Calculated properties

ScMoB2 (space group Amm2), (010) surface, 6.5 Å film by DFT (PBEsol) → average DOS within approximately ±0.2 eV of the Fermi level 0.678 states/eV per atom
ScAuSn (space group P63mc), (10-10) slab, film 7.8 angstroms in thickness by hybrid DFT (HSE06) → average DOS within approximately ±0.2 eV of the Fermi level 0.423 states/eV per atom
MgScHfFe (space group P4mm) by WC → average DOS within approximately ±0.2 eV of the Fermi level 0.764 states/eV per atom, mean Fermi velocity ⟨vF⟩ 3.337 10⁵ m/s
La4Sc (space group I4/mmm) by OFR2 → average DOS within approximately ±0.2 eV of the Fermi level 1.565 states/eV per atom
HfTa2Nb2 (space group R-3m), (10-11) slab, film 11.7 angstroms in thickness by BEEF-vdW → average DOS within approximately ±0.2 eV of the Fermi level 1.472 states/eV per atom
Mn3Ge2 (space group R-3m), (10-11) slab, film 4.2 angstroms in thickness by DFT (PBEsol) (remark: doubtful: the cells may be in different spin or electronic states, so their differences needn't come from the stated change) → average DOS within approximately ±0.2 eV of the Fermi level 0.808 states/eV per atom, spin polarisation near the Fermi level 9.49 %, largest atomic spin magnetic moment 2.314 Bohr magnetons
YZr4N4 (space group I4/m) by WC → average DOS within approximately ±0.2 eV of the Fermi level 0.345 states/eV per atom
Fe5Ir4 (space group I4/mmm) by DFT (r2SCAN) → average DOS within approximately ±0.2 eV of the Fermi level 0.895 states/eV per atom, spin polarisation near the Fermi level -1.26 %, largest atomic spin magnetic moment 3.046 Bohr magnetons
Ti2InN (space group R3m), (11-20) slab, film 7.6 angstroms in thickness by DFT (PBEsol) → average DOS within approximately ±0.2 eV of the Fermi level 0.763 states/eV per atom
MgEr2 (space group I4/mmm) by PBEsol+U → average DOS within approximately ±0.2 eV of the Fermi level 0.816 states/eV per atom, mean Fermi velocity ⟨vF⟩ 3.681 10⁵ m/s, spin polarisation near the Fermi level 2.66 %, largest atomic spin magnetic moment 2.039 Bohr magnetons
BaZnSn2 (space group Cmcm), (001) surface, 9.5 Å film by r2SCAN+SOC → average DOS within approximately ±0.2 eV of the Fermi level 0.431 states/eV per atom
Ag7In3 (space group C2/m) by DFT (PBEsol) → average DOS within approximately ±0.2 eV of the Fermi level 0.262 states/eV per atom
Ti4CoGe3 (space group I4/mcm), (101) slab, film 8.8 angstroms in thickness by r2SCAN+rVV10 → average DOS within approximately ±0.2 eV of the Fermi level 0.887 states/eV per atom
La2AsBi (space group R-3m) by r2SCAN+SOC → average DOS within approximately ±0.2 eV of the Fermi level 0.142 states/eV per atom
HfNb2Sn (space group P21/m), (010) slab, film 5.4 angstroms in thickness by hybrid DFT (HSE06) → average DOS within approximately ±0.2 eV of the Fermi level 0.820 states/eV per atom
NiAgCu2Al6 (space group Cm), (010) slab, film 4.1 angstroms in thickness by hybrid DFT (HSE06) (remark: doubtful) → average DOS within approximately ±0.2 eV of the Fermi level 0.314 states/eV per atom